DFT results

DFT (PBEsol) gives a (010)-oriented surface of GaInN2 in Cm (15.1 Å film) an ionization energy of 5.55 eV.
DFT (r2SCAN) gives the (111) surface of L12 MnPt3 in Pm-3m (11.2 Å film) a spin polarisation near the Fermi level of 17.01 % and a largest spin moment on one atom of 4.197 μB.
PBE0@PBE predicts that a neutral vacancy on the O sublattice in O2Sn in P42/nmc (24-atom cell) has a theoretical widest gap near the Fermi level of 2.397 eV and a theoretical gap between filled and empty levels of 2.397 eV. Experiment gives undoped O2Sn (phase not stated) a band gap of 3.6 eV (macroscopic bulk).
DFT (PBE) predicts that Fe3Mo in Fm-3m has an energy of formation of 0.06 eV/atom.